{"compound": "CdGeN₂", "space_group": "I4̄2d", "method": "DFT-PBEsol", "volume per atom [Å³ per atom]": 13.0}
{"compound": "Y4Ir2Pd", "space_group": "R-3m", "system": "(10-11) surface, 8.2 Å film", "method": "PET-MAD-S 1.6 (machine-learned potential)", "specific surface energy [J/m²]": 1.33}
{"compound": "MnFeSn4", "space_group": "I422", "system": "(100) surface, 6.5 Å film", "method": "DFT-r2SCAN", "DOS near EF (about ±0.2 eV) [states/eV per atom]": 0.523, "spin polarisation in the vicinity of the Fermi level [%]": -32.98, "largest atomic spin magnetic moment [μ_B]": 3.528}
{"compound": "W₂Ta₂S₇Te", "space_group": "P3m1", "system": "Bi at the S position (site 5 of 7), substitution level 1/21", "method": "HSE06+D3(BJ)", "substitution energy [eV]": 2.09}
{"compound": "Hf3TaN4", "space_group": "Pmm2", "system": "neutral C interstitial, 32-atom cell", "method": "AM05", "DOS near EF (about ±0.4 eV) [states/eV per atom]": 0.281}
{"compound": "In₂AgSc₃", "space_group": "P4/mmm", "system": "(110) surface, d_slab = 4.7 Å", "method": "DFT-HSE06", "DOS near EF (about ±0.2 eV) [states/eV per atom]": 0.843}
{"compound": "AgMgSr", "system": "(100) thin film, film thickness ~9 Å, plane indexed on the ordered lattice, Hg replacing the outermost Ag atoms", "method": "DFT-PBEsol", "average nearest-neighbor distance ⟨dNN⟩ [angstrom]": 2.997, "vertical height h between the lowest and highest atoms [angstrom]": 6.788, "dNN between a substituted site and the rest of the film [angstrom]": 2.886}
{"compound": "CuCoPd₂O₄", "space_group": "P2/m", "method": "DFT-r2SCAN", "calculated density [g/cm^3]": 7.782, "average nearest-neighbor distance ⟨dNN⟩ [angstrom]": 1.926, "average bond length from Co to its 6 closest atoms [angstrom]": 1.899, "average bond length from Cu to its 6 closest atoms [angstrom]": 1.973}
{"compound": "Ga₂ScY₃Se₆", "space_group": "Cm", "method": "MACE-MPA-0 (machine-learned potential)", "heat of formation [eV per atom]": -1.33}
{"compound": "AgGa4Al3", "space_group": "C2/m", "system": "(010) surface, 5.8 Å film", "method": "HSE12s", "remark": "doubtful: it includes the strain energy of another functional's geometry", "specific surface energy [J/m²]": 0.62}
{"compound": "Al₂Co₃Ti₅", "space_group": "P4/mmm", "method": "DFT-PBEsol", "remark": "doubtful: it relaxed to a cell whose proportions differ from the given one's by over 8%", "single-crystal elastic constant C13 [GPa]": 116.5, "single-crystal elastic constant C33 [GPa]": 194.9, "single-crystal elastic constant C44 [GPa]": 73.07, "largest atomic spin magnetic moment [μ_B]": 0.538, "Hill-averaged Poisson ratio": 0.317, "isotropic aggregate VP [km s⁻¹]": 6.341}
{"compound": "ordered Ga₀.₃₇₅Al₀.₆₂₅P", "space_group": "Amm2", "system": "neutral P-site vacancy (site 6 of 6), pure-element reservoirs, 32-atom supercell", "method": "r2SCAN+D3(BJ)-ATM", "ΔEf [eV]": 4.68}
{"compound": "NiTiGe half-Heusler", "method": "DFT-HSE06", "isotropic aggregate VP [km s⁻¹]": 6.559, "vt (polycrystal) [km s⁻¹]": 3.747, "ΘD (elastic) [K]": 506.4}
{"compound": "MgRh2Si", "space_group": "Cmcm", "method": "DFT-r2SCAN", "DOS near EF (about ±0.4 eV) [states/eV per atom]": 0.485}
{"compound": "Hf₄N₃", "space_group": "R3m", "method": "DFT-PBEsol", "cell length a [angstrom]": 3.160, "lattice constant c [angstrom]": 31.38}
{"compound": "TaHfSi", "space_group": "I4/mmm", "system": "(001) surface, d_slab = 21.7 Å", "method": "DFT-HSE06", "remark": "doubtful: it includes the strain energy of another functional's geometry", "specific surface energy [J/m²]": 2.14}
{"compound": "Heusler AlCo₂Nb", "space_group": "Fm3̄m", "system": "neutral interstitial H atom, supercell size: 32 atoms", "method": "DFT-r2SCAN", "DOS near EF (about ±0.4 eV) [states/eV per atom]": 0.197, "M_tot per cell [μ_B]": 17, "largest atomic spin magnetic moment [μ_B]": 1.246}
{"compound": "MnMgRbCsF₆", "space_group": "Pmmm", "method": "DFT-HSE06", "net magnetic moment μ [μ_B/atom]": 0.50}
{"compound": "infinite-layer CuSrO₂", "system": "Te at the Cu position, substitution level 1/8", "method": "DFT-r2SCAN", "cell length a [angstrom]": 3.964, "lattice constant c [angstrom]": 3.453, "⟨dNN⟩ (dopant site, 4-fold coordination) [angstrom]": 2.029, "per-atom volume change ΔV/V0 [%]": 3.132}
{"compound": "AuPd₂V", "space_group": "R3m", "system": "(112̄0) surface, d_slab = 6.9 Å", "method": "DFT-HSE06", "workfunction [eV]": 4.48}
{"compound": "Nb5C4N", "space_group": "R-3m", "system": "Se substituting for N, 1 in 4", "method": "r2SCAN+D3(BJ)", "remark": "doubtful: it includes the strain energy of another functional's geometry", "substitution energy [eV]": 3.02}
{"compound": "ThSb", "system": "(110) thin film, ca. 11 Å thick, outermost thorium exchanged for gadolinium", "method": "HISS", "calculated band-gap energy [eV]": 0.00}
{"compound": "SrH₂PbO₂Br₂", "space_group": "Cm", "method": "DFT-r2SCAN", "orientationally averaged effective hole mass (harmonic average) [m0]": 1.884}
{"compound": "NiRh₃Ca₂", "space_group": "R3̄m", "system": "neutral interstitial H atom, pure-element reservoirs, 24-atom supercell", "method": "vdW-DF", "remark": "doubtful: it includes the strain energy of another functional's geometry", "ΔEf [eV]": 0.08}